formula & method & remark & result \\
\hline
SiO2(110) [I-42d] grown on tetragonal Sr2ZnN2(110) & r2SCAN+rVV10 & - & work of separation 1.16 J/m²; interface dipole 2.10 eV \\
P-62m Pt2Ge(10-11) on I41md TaAs(001) & r2SCAN+rVV10 & - & work of separation 2.42 J/m²; contact potential 0.68 eV \\
TiO2(100) [P42/mnm] grown on trigonal GeO2(10-11) & r2SCAN+rVV10 & - & work of separation 0.98 J/m²; interface dipole 0.12 eV \\
I41/amd Mg2NF(001) on Cmcm CaPtO3(010) & r2SCAN+rVV10 & - & work of separation 1.09 J/m²; shortest distance across 2.07 Å; interface dipole 2.45 eV \\
anti-Ruddlesden–Popper Ca4Bi2O(001) grown on cubic Si(111) & r2SCAN+rVV10 & - & work of separation 1.08 J/m²; interface dipole -1.46 eV \\
rhombohedral NiS(11-20) grown on hexagonal MoC(10-10) & r2SCAN+rVV10 & - & work of separation 2.43 J/m²; shortest distance across 1.73 Å; contact potential -0.12 eV \\
C2/m Ni3Sn4(001) on Fd-3m ZnGa2O4(100) & r2SCAN+rVV10 & this method failed a lab check: work of separation & work of separation 1.10 J/m² \\
tetragonal NbP(001) grown on rhombohedral MgCN2(01-12) & r2SCAN+rVV10 & this method failed a lab check: work of separation & work of separation 0.47 J/m² \\
cubic Cu3Au(100) grown on orthorhombic Ba2PdF6(100) & r2SCAN+rVV10 & this method failed a lab check: work of separation & work of separation 0.62 J/m² \\
benitoite-type BaTiSi3O9(0001) grown on cubic CsAu(110) & r2SCAN+rVV10 & - & work of separation 0.32 J/m² \\
I41md NbAs(001) on I4/mmm Rb2CaH4(001) & r2SCAN+rVV10 & this method failed a lab check: work of separation & work of separation 0.27 J/m² \\
Fm-3m NiSi2(111) on Fd-3m Si(111) & r2SCAN+rVV10 & this method failed a lab check: work of separation & work of separation 2.70 J/m² \\
rhombohedral LaCuO3(01-12) grown on hexagonal Pd2Ge(10-10) & r2SCAN+rVV10 & - & work of separation 2.53 J/m²; shortest distance across 1.79 Å; contact potential 1.61 eV \\
tetragonal NbAs(001) grown on rock-salt LiF(100) & r2SCAN+rVV10 & this method failed a lab check: work of separation & work of separation 0.28 J/m² \\
pyroxene-type BiGaO3(100) grown on SiO2(110) [I-42d] & r2SCAN+rVV10 & - & work of separation 1.32 J/m²; interface dipole -1.52 eV \\
CuPd(110)/LiGaO2(100) & r2SCAN+rVV10 & this method failed a lab check: a work of adhesion's change between two substrates & work of separation 1.02 J/m²; work of adhesion (at most twice the metal's surface energy) 1.02 J/m²; contact angle 118 degrees \\
hexagonal Tm(10-10) grown on tetragonal SrMoO4(001) & r2SCAN+rVV10 & this method failed a lab check: work of separation & work of separation 2.44 J/m² \\
Li(110)/HfC(110) & r2SCAN+rVV10 & - & work of separation 2.49 J/m²; work of adhesion (at most twice the metal's surface energy) 1.10 J/m²; contact angle 0 degrees \\
Fm-3m ThGe(100) on Pn-3m Ag2O(100) & r2SCAN+rVV10 & this method failed a lab check: work of separation & work of separation 2.96 J/m² \\
monoclinic TaSb2(10-1) grown on trigonal GeO2(10-11) & r2SCAN+rVV10 & this method failed a lab check: work of separation & work of separation 0.65 J/m² \\
P41212 SiO2(101) on C2/c Ta2O5(100) & r2SCAN+rVV10 & - & work of separation 2.03 J/m²; interface dipole -0.55 eV \\
Fm-3m Rb2O(111) on Pn-3m SiC2N4(111) & r2SCAN+rVV10 & - & work of separation 1.22 J/m² \\
A15 Nb3Au(100) grown on tetragonal NbAs(001) & r2SCAN+rVV10 & the work of separation and contact potential missed their lab checks & work of separation 2.56 J/m²; contact potential 0.09 eV \\
CrB-type TaB(010) grown on fluorite-type RaF2(111) & r2SCAN+rVV10 & this method failed a lab check: work of separation & work of separation 0.80 J/m² \\